First-principles data

At the PET-MAD-S 1.6 (machine-learned potential) level, a (112̄0)-oriented rhombohedral Zr₂TiVC₄ surface (#160) (film thickness 4.7 Å) shows a surface energy of 3.47 J/m².

According to PBEsol, a (0 0 1)-oriented monoclinic RhAg₂F₈ surface (#12) (film thickness 8.7 Å) has a surface energy of 0.12 J/m².

According to HSE06, Pd substituting for Cu (site 1 of 3) in tetragonal Zr₂NiCu₃Si₄ (#115) (1 out of 12) has a density of states within about 0.4 eV of the Fermi level of 0.219 states/eV per atom.

At the PBEsol level, a (1 0 1)-oriented tetragonal CaPd₂Au₄ surface (#139) (film thickness 4.2 Å) shows a surface energy of 1.35 J/m².

According to PBEsol, a neutral Pd vacancy (site 2 of 5) in MgMnPd14 (P4/mmm) (32-atom cell) has a density of states within about 0.4 eV of the Fermi level of 1.185 states/eV per atom, a spin polarisation near the Fermi level of 2.65 %, a net spin moment of the cell of 10.75 μB and a largest spin moment on one atom of 3.917 μB.

At the OFR2 level, tetragonal palladium monoselenide (PdSe) (#84) (remark: doubtful: it includes the strain energy of another functional's geometry) shows a formation energy of -0.36 eV per atom.

At the r2SCAN level, a (100)-oriented film of Co₂PtSi₂ (thickness ≈ 13 Å, indices referred to the ordered cell, Ir substituted for the outermost Co) shows a density of states within about 0.2 eV of the Fermi level of 0.608 states/eV per atom.

According to PBEsol+DMFT, Fe substituting for Co (site 1 of 2) in tetragonal Ti₂IrRhCo₂Al₂ (#115) (1 out of 8) has a largest lasting moment of a d shell in the paramagnet of 0.617 μB and a largest instantaneous moment of a d shell of 1.704 μB.